| Formula | Space group | System | Functional | Remark | Result |
|---|---|---|---|---|---|
| bare RuAl(110) | - | surface Ru atom (bonded to 6 Al and 4 Ru, and to Si and Cl of the adsorbate; 0.2 Å above the adsorbate-free surface's top heavy atom; one of 2 alike) beside reacted Si2Cl6 (split into Cl3Si2 (on Ru) and 3 × Cl (on Al and Ru)), coverage 1.00 per nm² | r2SCAN on r2SCAN+rVV10 geometries | other products may be lower | net Bader charge of the ruthenium atom in the ground state -1.49 e; q_Bader(Ru) with the core hole (hole charge included) -1.38 e; full span of initial-state Ru 3d5/2 XPS shifts within the set of like atoms (highest − lowest) 0.07 eV |
| wurtzite ZnO | P63mc | interstitial N, charge +2, spin 1/2, about Cs symmetry, nucleus: O with 1 N at 1.36 Å and 1 Zn at 2.04 Å, 1.36 Å from the atom with the most spin | PBEsol on HSE06 geometries | this charge is never the stable one | isotropic ¹⁷O HFCC -7.64 MHz; A_dip(¹⁷O) (A∥ = A_iso + 2A_dip) -25.1 MHz; nuclear quadrupole coupling constant of ¹⁷O -10.4 MHz; Voronoi atomic spin population ρ 0.144 electrons |
| amorphous Ta2O5 with 4.7 OH per nm² | - | reaction MoCl5 → MoCl4* + Cl* at a full inhibitor layer of aniline (bound by aniline + OH* → C6H6N* + H2O; 3.9 per nm²), less one molecule per cell,, 1.27 nm² cell, gas at 10 Pa | transition-state theory on rev-vdW-DF2//r2SCAN+rVV10 | not checked against measurements; an unconfirmed saddle; one patch of a glass that a learned potential made; the adsorbed precursor is ionized, so this holds only at about one per cell; the slab has a lower form; with estimated vibrations | base-10 logarithm of the unimolecular rate constant from the adsorbed state in s⁻¹ at 400 °C 6.8 |
| amorphous SiO2 with 4.1 OH per nm² | - | reaction O-H* + AlMe3 → O-AlMe2* + CH4 (AlMe3 = trimethylaluminium) at a full inhibitor layer of bis(dimethylamino)dimethylsilane (bound by SiMe2(NMe2)2 + H* → SiC4H12N* + C2H7N; 2.1 per nm²), less one molecule per cell,, 1.45 nm² cell, gas at 10 Pa | transition-state theory on rev-vdW-DF2//r2SCAN+rVV10 | not checked against measurements; one patch of a glass that a learned potential made; the reference layer relaxed to a lower form; the slab has a lower form; with estimated vibrations | activation energy of the reaction from the adsorbed state, from the local Arrhenius slope at 250 °C 0.73 eV; base-10 logarithm of the unimolecular rate constant from the adsorbed state in s⁻¹ at 250 °C 6.1; log10 of the reverse rate constant in s⁻¹ at 250 °C -4.1; −kB d ln k_des/d(1/T) of the gaseous product at 250 °C 0.04 eV; log10(k_des/s⁻¹) of the gaseous product at 250 °C 12.5; log10 of the reactive uptake coefficient at 250 °C -2.3 |
| bixbyite indium sesquioxide | - | Mg(In), In(C2) site, q = +1, without phonon-carrier scattering | r2SCAN + T-matrix and Boltzmann transport | this method missed its lab check on dopants that give free carriers; the defect's scattering is probably a little low | critical defect density nc for a 10% loss of lattice thermal conductivity (LTC) at room temperature 6.1e+19 cm⁻³ |
| bare (110) face of molybdenum | - | (cyclopentadienyl)indium adsorbed, supercell area of 1.12 nm² | transition-state theory on r2SCAN+rVV10 | the adsorbed molecule has a nearly broken bond | Arrhenius activation energy of molecular desorption at 250 °C 2.71 eV; log10(A_des / s⁻¹) for molecular desorption at 250 °C 17.1; log10(k_des/s⁻¹) for molecular desorption at 150 °C -15.2; log10(k_des/s⁻¹) for molecular desorption at 250 °C -9.0; log10(k_des/s⁻¹) for molecular desorption at 350 °C -4.8; log10(k_des/s⁻¹) for molecular desorption at 450 °C -1.8 |
| m-hafnium dioxide | - | v(O)–Hᵢ, charge +1, at a 3-fold site of O, C1 symmetry, local vibrational mode: the 2nd highest of 2 | RPBE at r2SCAN's lattice | the H fills the vacancy | harmonic frequency 1106 cm-1 |
| gas-phase reaction Bi(NEtMe)3 → BiH(NEtMe)2 + MeN=CHMe | - | - | r2SCAN-D4//PBE0-D3(BJ) | not checked against measurements | ΔrH(298 K) 80.8 kJ/mol |
| aluminium nitride | - | Pb(Al), charge state -1 | PBEsol (partly with r2SCAN force constants) + T-matrix | not checked against measurements; the defect's scattering is probably a little low; a weak resonance can come from the cell's size | resonant frequency of phonon–defect scattering 2.1 THz |
| HfO₂-on-SiO₂ dielectric stack on the (001) surface of silicon | - | O atom (bonded to 2 Si at 1.65 to 1.66 Å with an angle of 137°; 2.4 Å from the defect's centre; 0.1 Å into the Si from the Si/SiO2 interface at the channel's upper face) at a Si dangling bond (backed by two Si and one O) with added Br (charge 0; 0.2 Å into the Si from the Si/SiO2 interface at the channel's upper face) in a stack | HSE06 ΔSCF | atoms' shifts narrowly missed their lab check; one small model of the interface; includes this model's interface dipole | O 1s binding energy shift with respect to the average peak position within the amorphous SiO₂ on top of the channel without the defect -0.84 eV |
| the aqueous equilibrium [Ga(H2O)6]³⁺ + NO2⁻ ⇌ [Ga(NO2)(H2O)5]²⁺ + H2O | - | ligand, in any protonation state: nitrite | ωB97M-V/C-PCM//B3LYP-D4 with no outer waters | the same calculation in ωB97M-V/SMD missed its lab check | log₁₀ K_bind (25 °C) 13.0 |
| O vacancy near the amorphous Al₂O₃/amorphous In₃GaZn₂O₈ interface | - | layer: amorphous Al₂O₃, distance from interface 1: 3.3 Å, bonded atoms: 4 Al | DFT-r2SCAN | one site in one model; shallow levels aren't counted; a lower structure may be missing | stable charge state across the a-In₃GaZn₂O₈ band gap 2 e |
| cleavage of the Ge–O bond by H₂O₂ (O–O bond retained) in water for the Ge(OGeH₃)(OH)₂-OGeH₃ cluster model of GeO₂ | - | 3 added explicit waters, c(etchant) = 1 mol/L, along the associative path | ωB97M-V/SMD//B3LYP-D4 | this method missed its lab check | free energy of the pre-reaction complex with respect to the isolated reactants at 25 °C 16.5 kJ/mol; ΔG(separated reactants → TS1) for Ge-O formation with 3 H transfers at 25 °C 76.1 kJ/mol; Gibbs free energy of the first intermediate (adduct) relative to the separated reactants at 25 °C 38.5 kJ/mol; relative Gibbs energy of the adduct INT2 (25 °C, separated reactants as zero) 38.5 kJ/mol; ΔG of TS2 vs. separated reactants (Ge–O cleavage, 25 °C) 47.0 kJ/mol; relative free energy of the product complex (PC) at 25 °C, with the sum of the isolated reactants set to zero 42.8 kJ/mol |
| gaseous SiF(OH) | - | name: fluoro(hydroxo)silicon | ωB97X-D3(BJ) | - | harmonic wave number ν̃ of vibration 1 of 6 in order of increasing energy 332 cm-1; harmonic wave number ν̃ of vibration 2 of 6 in order of increasing energy 505 cm-1; harmonic wave number ν̃ of vibration 3 of 6 in order of increasing energy 752 cm-1; harmonic wave number ν̃ of vibration 4 of 6 in order of increasing energy 836 cm-1; harmonic wave number ν̃ of vibration 5 of 6 in order of increasing energy 906 cm-1; harmonic wave number ν̃ of vibration 6 of 6 in order of increasing energy 3863 cm-1 |
| Dy-doped tetragonal (P42/nmc) ZrO₂ with Dy on 6.25% of cation sites and compensating vacancies on 1.56% of O sites | - | relaxed lattice parameters and positions (zero stress), one Zr₃₀Dy₂O₆₃ SQS, no configurational averaging | DFT-PBEsol | the same calculation in r2SCAN+rVV10 missed its lab check | mean static relative permittivity at constant strain 43.5; smallest principal component of the clamped static dielectric tensor 22.7; intermediate principal component of the static permittivity tensor (clamped) 52.9; maximum principal value of the clamped static dielectric tensor (constant strain) 55.0 |
| Cu native-oxide surrogate, Cu₂O(100) with 5.6 bridging OH per square nanometer | - | reaction O-H* + AlMe2(OiPr) → O-AlMe2* + iPrOH (AlMe2(OiPr) = isopropoxodimethylaluminium), 10 Pa gas pressure, 1.43 nm² cell | transition-state theory on optB88-vdW//r2SCAN+rVV10 | not checked against measurements | −kB d ln k_des/d(1/T) of the gaseous product at 250 °C 1.22 eV; log10(k_des/s⁻¹) of the gaseous product at 250 °C 5.6 |
| amorphous In-Ga-Zn oxide (In:Ga:Zn = 3:1:1) | - | Ga atom (bonded to 4 O; 3.73 Å from the defect) at interstitial H (charge +1; as a hydroxyl; nearest metals In at 2.4 Å, In at 2.8 Å, Zn at 2.8 Å, In at 2.8 Å and In at 2.9 Å) | LAK on r2SCAN geometries | such values missed their lab check; a learned potential made the glass | ⁷¹Ga quadrupolar coupling constant C_Q 19.9 MHz |
| orthorhombic YPdZn | Pnma | r²SCAN geometry, b < a < c setting | DFT-HSE06 | - | average Fermi velocity 6.46 ×10⁵ m/s |
| O2 on Se's site in free-standing monolayer 2H-MoSe2 | - | - | DFT-HSE06 | - | favored charge state with the Fermi energy at the gap centre 0.00 e; q of the only stable charge state 0.00 e |
| thermal ALD of Ru on Ru(0001) from Ru(PF3)5, then CH3CH2OH | - | doses: 10 Pa for 2 s then 100 Pa for 10 s, with 5 s purges | a mean-field microkinetic model on r2SCAN+rVV10//rev-vdW-DF2 (worse than guessing on published processes) | this model missed its lab check; no growth of Ru, with solid C favoured; that may be false, as this functional puts deposition too far uphill | net growth per cycle (GPC) of Ru at 100 °C 0.00 atoms/nm²; net growth per cycle (GPC) of Ru at 200 °C 0.00 atoms/nm²; net growth per cycle (GPC) of Ru at 300 °C 0.00 atoms/nm²; net growth per cycle (GPC) of Ru at 400 °C 0.00 atoms/nm² |
| single gas-phase pair of neutral Ru and Ir atoms | - | lowest potential curve found, separated-atom asymptote set to zero | scalar-relativistic PBE0 | not checked against measurements; lacks spin-orbit coupling, which matters here | energy relative to the separated atoms at R = 1.1 Å 143.5 eV; energy relative to the separated atoms at R = 1.2 Å 85.14 eV; energy relative to the separated atoms at R = 1.3 Å 49.50 eV; energy relative to the separated atoms at R = 1.4 Å 27.80 eV; energy relative to the separated atoms at R = 1.5 Å 14.73 eV; energy relative to the separated atoms at R = 1.6 Å 6.994 eV |
| SiCl2 adsorbed on Si-terminated tetragonal MoSi2(112) | - | - | RPBE//rev-vdW-DF2 | the same calculation in rev-vdW-DF2 missed its lab check | energy of adsorption (negative = exothermic) -1.42 eV; E_form (ref. HCl(g), SiH₄(g), H₂(g)) -1.50 eV |
| titanium mononitride | - | Pt(Ti)–v(Ti), in the lowest-lying minimum on its diffusion path | DFT-r2SCAN | not checked against measurements | lowest principal elastic dipole moment (positive sign: defect expands the lattice) 7.4 eV; median of the three elastic dipole tensor eigenvalues (positive when the crystal tends to expand) 10.0 eV; P1 (elastic dipole principal values ordered P1 ≥ P2 ≥ P3, positive for dilatation of the crystal) 13.0 eV |
| the reaction CF2* → CF* + F* on Ir(111) | - | - | optB88-vdW//rev-vdW-DF2 | not checked against measurements | surface reaction energy ΔE, each adsorbate in its own cell -0.56 eV |